DFT results

hybrid DFT (HSE06) predicts that BaYAgSTeSe [Cmc2_1] (remark: doubtful: it includes the strain energy of another functional's geometry) has an energy of mixing from BaYAgSSe2 and BaYAgSTe2 in the Cmcm structure of 6.181 meV/atom.